DFT results

orthorhombic ordered Hf0.5Zr0.5TaN2 (Pmm2, No. 25) was studied in MACE-MPA-0 (machine-learned potential), where its lowest zone-center optical phonon frequency (negative if imaginary) equals 111.3 cm-1.
infinite-layer SrCuO2 (P4/mmm) (+1.6% biaxial strain in the (001) plane, other dimensions held) was studied in DFT-LDA, where its lowest zone-center optical phonon frequency (negative if imaginary) equals 148.0 cm-1.
anatase-type TaNO (+1.5% (001) biaxial strain) was studied in r2SCAN meta-GGA, where its lowest zone-center optical phonon frequency (negative if imaginary) equals 83.65 cm-1, its mean electronic dielectric constant ε∞ equals 6.766 and its long-wavelength index of refraction (isotropic average) equals 2.601.
Within DFT (PBEsol), hexagonal Ag1 Al2 Cu1 O4 (P-6m2, No. 187) is found to have a lowest zone-center optical phonon frequency (negative if imaginary) of 63.21 cm-1, a mean electronic dielectric constant ε∞ of 5.831, a long-wavelength index of refraction (isotropic average) of 2.415 and a signed birefringence (nε − nω) of -0.245.
trigonal Cu1 Ga1 Se2 (P3m1, No. 156) was studied in DFT (PBEsol), where its lowest zone-center optical phonon frequency (negative if imaginary) equals 44.57 cm-1.
orthorhombic Au1 La1 Pd1 Pt1 (Pmmm, No. 47) was studied in DFT (PBEsol), where its lowest zone-center optical phonon frequency (negative if imaginary) equals 83.81 cm-1, its λep equals 0.158 and its electron mean free path at 300 K equals 28.77 nm.
β-cristobalite SiO2 (I-42d, No. 122) (+3% (110) biaxial strain) was studied in non-SCC DFTB (tight binding), where its lowest zone-center optical phonon frequency (negative if imaginary) equals 118.0 cm-1.
ZnGa2SnO6 (P-3m1) was studied in rVV10, where its lowest zone-center optical phonon frequency (negative if imaginary) equals 50.87 cm-1.